With PBEsol ΔSCF on r2SCAN+rVV10 geometries, we obtain for an N atom (bonded to 2 C and Sn, and to Zr of the surface; one of 2 alike) of intact adsorbed Sn(NMe2)4 on hydroxylated monoclinic ZrO2(-111) surface (4.5 bridging OH/nm²) (adsorption density 0.75 nm⁻²) (remark: its lab check passed, but had no case like this; a bond of the surface opens) a N 1s BE (vs. E_vac of the adsorbate-free surface, one-point calibration to experiment) of 403.05 eV.
Calculations on an N atom (bonded to 2 C and In; accepting an H bond from O; one of 3 alike) of intact adsorbed In(NMe2)3 on hydroxylated α-Al2O3(0001), with 15.3 bridging OH per nm² (coverage 0.73 per nm²) with r2SCAN ΔSCF on r2SCAN+rVV10 geometries (remark: its lab check passed, but had no case like this) yield a N 1s BE (vs. E_vac of the adsorbate-free surface, one-point calibration to experiment) of 402.29 eV.